DFT results

When cubic BaSrCrWO$_6$ in #216 is calculated with DFT-r2SCAN, the mass per unit volume is 7.45 g/cm3, the signed distance to the hull of all other phases (positive above) is 38 meV per atom, the atomization energy per atom is 6.02 eV per atom and the total density of states (TDOS) at E$_F$ is 0.17 per eV per atom.